[r2SCAN] interstitial N at the coincidence interface of C54 TiSi2(001) with N-terminated wurtzite AlN(000-1), lowest-energy site, 1 solute per 0.79 nm², 4:9 surface-cell match, 0.1° rotation, AlN strained 2.5% and 1.9%, a < b < c setting (remark: an idealized interface, with no sites tried inside the AlN): nearest Si neighbor distance of the N solute = 1.77 Å, nearest Ti neighbor distance of the N solute = 2.10 Å, net atomic charge of the N solute (Bader) = -2.14 e, atomic volume of the N solute (Voronoi) = 10.2 Å^3